Computed values

According to ωB97M-V//ωB97X-D3(BJ), the FeF + F⁺ + 2e⁻ channel in the electron ionization of gas-phase FeF2 (remark: not checked against measurements; a ground state's spin is unsure) has a 0 K thermochemical threshold energy of 23.24 eV.

According to ωB97M-V//ωB97X-D3(BJ), the gas-phase dissociative ionization e⁻ + Ti(OiPr)3 → Ti(OiPr)2 + OiPr⁺ (rearranged) + 2 e⁻ (remark: not checked against measurements) has a 0 K thermochemical threshold energy of 10.22 eV.

At the PBE0-D3(BJ)//ωB97X-D3(BJ) level, the gas-phase DEA reaction C6F6 + e⁻ → C6F5⁻ + F (parent molecule: hexafluorobenzene) (remark: not checked against measurements) shows a 0 K thermochemical threshold energy of 2.16 eV.

At the B2GP-PLYP-D3(BJ)//ωB97X-D3(BJ) level, I-atom loss on electron ionization of gaseous TiClI (products: TiCl⁺ + I + 2 e⁻) (remark: not checked against measurements) shows a 0 K thermochemical threshold energy of 10.66 eV.

According to r2SCAN-D4//ωB97X-D3(BJ), the gas-phase dissociative ionization e⁻ + Cu(OH)(dmap) → Cu(OH)⁺ + dmap + 2 e⁻ (dmap: 1-dimethylamino-2-propoxo) (remark: not checked against measurements) has a 0 K thermochemical threshold energy of 12.51 eV.

According to B2GP-PLYP-D3(BJ)//ωB97X-D3(BJ), the gas-phase dissociative electron attachment e⁻ + GaPhCl2 → GaPhCl + Cl⁻ (remark: not checked against measurements) has a 0 K thermochemical threshold energy of 0.89 eV.

At the CCSD(T)//ωB97X-D3(BJ) level, the gas-phase dissociative ionization e⁻ + PhNHMe → C7H8N⁺ (SMILES C[N]c1ccccc1) + H + 2 e⁻ (parent molecule: N-methylaniline) shows a 0 K thermochemical threshold energy of 11.41 eV.

At the B2GP-PLYP-D3(BJ)//ωB97X-D3(BJ) level, the gas-phase DEA reaction MoSF2 + e⁻ → MoSF⁻ + F (remark: not checked against measurements; spin-contaminated; a ground state's spin is unsure) shows a 0 K thermochemical threshold energy of 3.67 eV.